Computed values

With AM05, we obtain for Na2MgZnB2N4 (space group C222) (remark: doubtful: it includes the strain energy of another functional's geometry) a ΔE_mix vs. I-4m2 NaMgBN2 and I-4m2 NaZnBN2 of 0.353 meV atom⁻¹.
With r2SCAN+SOC, we obtain for monoclinic Ag2ZnSiS2TeSe (space group Cm) an E_f of -0.43 eV per atom.
With HSE06 hybrid DFT, we obtain for orthorhombic RbAu2SbSe4 (space group I222) (P = 1.5 GPa) a computed lowest direct bandgap of 1.423 eV.
Calculations on cubic GeP2 (germanium diphosphide) (space group Pa-3) with PET-OMat-S (machine-learned potential) yield a volume per atom of 18.4 Å³ per atom.
With HSE06 hybrid DFT, we obtain for orthorhombic SrCuInS3 (space group Cmcm) a density ρ of 4.807 g/cm3, an average nearest-neighbour interatomic distance of 2.504 angstrom, a unit-cell parameter a of 3.886 angstrom, a lattice constant b of 12.77 angstrom, a lattice constant c of 10.09 angstrom and a ⟨d⟩ from the In site to its 6 NNs of 2.662 angstrom.
With GGA-PBEsol, we obtain for monoclinic Ca4Si2Se7S (space group Pm) (biaxially strained by -0.8% in the (100) plane) a strain energy Es of 0.648 meV atom⁻¹ and a mean in-plane stress (negative in compression) of -0.535 GPa.
Calculations on TiAu2 (space group I4/mmm) (-2.4% biaxial strain in the (100) plane) with GGA-PBEsol yield a density of states N(E) averaged over approximately EF ± 0.2 eV of 0.559 states/eV per atom, an avg. Fermi velocity vF of 2.090 10⁵ m/s, a DOS spin polarization near EF of 24.04 %, a largest atomic spin magnetic moment of 0.209 Bohr magnetons, a strain energy Es of 6.443 meV atom⁻¹ and a mean in-plane stress (negative in compression) of -2.994 GPa.
With HSE06 hybrid DFT, we obtain for triclinic InGaTeS5 (space group P1) a computed energy gap of 2.97 eV.